{"compound": "ZrCl4 adsorbed on amorphous SiO2 with 4.1 F per nm²", "system": "associative (non-dissociative) adsorption at 0.69 nm⁻²", "method": "ωB97M-V//r²SCAN+rVV10", "remark": "not checked against measurements; one small patch, and a learned potential made the glass; the surface is metastable, as it has a lower form", "E_ads (negative for stable adsorption) [eV]": -0.68}